Calculated properties

We ran r2SCAN meta-GGA on Pd at the Σ11 (332)[1-10] symmetric tilt grain boundary in bcc Mo (one solute atom per 0.93 nm²) (remark: this method missed its lab check) and found that its segregation energy at the most stable site, relative to a substitutional site in bulk Mo (negative = favorable segregation) is -1.49 eV.